First-principles data

Within PBE0-D3(BJ)//ωB97X-D3(BJ), dissociative electron attachment to gas-phase CHBrI2 yielding H⁻ and CBrI2 (remark: not checked against measurements) is found to have a thermochemical threshold energy at 0 K of 3.14 eV.
Within r²SCAN, an O atom (neighbours Ga at 1.83 Å (which has 3 O), Ga at 1.94 Å (4 O), Zn at 2.07 Å (4 O); 1.97 Å from the defect) at an O vacancy holding one H (charge +1; as H on metal; the missing O was bonded to 3 Ga; nearest metals Ga at 1.7 Å, Ga at 1.9 Å, Ga at 2.0 Å, Zn at 3.5 Å and Zn at 3.5 Å) in a-In–Ga–Zn–O with cation ratio In:Ga:Zn = 1:3:2 (remark: not checked against measurements; a learned potential made the glass; without the cell's charged background, about 0.2 eV higher per unit of positive charge; with the core hole its sign may differ) is found to have an initial-state O 1s binding-energy shift (relative to its element's mean in the defect-free film) of 0.34 eV and an initial-state O 1s binding-energy shift (relative to the same atom without the defect) of 0.81 eV.
one Zn atom on free-standing graphene with a trivacancy was studied in r²SCAN+rVV10 (remark: not checked against measurements; the atom falls into the opening, which then holds it; leaving the opening costs more), where its barrier to pass through the sheet from where it lands equals 0.00 eV.
an isolated pair of neutral F and W atoms (lowest electronic state found, spin-unrestricted) was studied in scalar-relativistic LDA (remark: unlike r2SCAN's), where its net number of unpaired spins (1.6 Å apart) equals 3.
the gas-phase dissociative electron attachment e⁻ + CF3COMe → CF3CO⁻ + CH3 (parent molecule: 1,1,1-trifluoroacetone) was studied in PBE0-D3(BJ)//ωB97X-D3(BJ) (remark: not checked against measurements), where its thermochemical threshold energy at 0 K equals 2.38 eV.
a single Mo adatom on Cu(111) with Ag in a quarter of its top layer was studied in transition-state theory on r²SCAN+rVV10 (remark: not checked against measurements; the added element's arrangement is assumed), where its rate per path of hopping in the easiest direction (25 °C) equals 3.2e+06 s⁻¹, its rate per path of hopping in the easiest direction (100 °C) equals 4.7e+07 s⁻¹, its rate per path of hopping in the easiest direction (250 °C) equals 1e+09 s⁻¹ and its rate per path of hopping in the easiest direction (400 °C) equals 5.6e+09 s⁻¹.
Within CCSD(T)//ωB97X-D3(BJ), the gas-phase dissociative electron attachment e⁻ + SiMe2(SiMe3) → SiMe2⁻ + SiMe3 (remark: not checked against measurements) is found to have a thermochemical threshold energy at 0 K of 1.90 eV.
Within optB88-vdW//rev-vdW-DF2, *Al(CH3)3Cl → *Al(CH3)2Cl + *CH3 on the Al-terminated (110) facet of Al3Ti (remark: this method puts whole depositions too far uphill; an adsorbate has partly split) is found to have a reaction energy (each species adsorbed separately) of -0.21 eV.